Calculated properties

Pb₂HfNbO₆ [P4/mmm] (ordered, space group P4/mmm, 33% unlike pairs) was studied in DFT (r2SCAN) (remark: doubtful), where its relative energy vs. Fm-3m ordering equals -9.243 meV/atom.
Within SevenNet-0 (machine-learned potential), tetragonal Ba$_{2}$YBiO$_{6}$ [P4/mmm] (P4/mmm order with 67% unlike pairs) is found to have a relative energy vs. Fm-3m ordering of 32.89 meV/atom.